Calculated properties

Compound, Case, Method, Remark, A_iso(¹⁷⁷Hf) [MHz], b(¹⁷⁷Hf) in A∥ = a + 2b [MHz]
monoclinic hafnium oxide, "La–H defect pair (La_Hf–Hᵢ), charge -1, spin 1/2, about C1 symmetry, nucleus: Hf with 7 O at 2.03 to 2.26 Å and 1 H at 2.37 Å, with the most spin", HSE06, "hardly checked against measurements for such a metal; this charge is never the stable one; the orbital term is left out, and may be large; the isotropic part lacks core polarization", -20.2, 7.40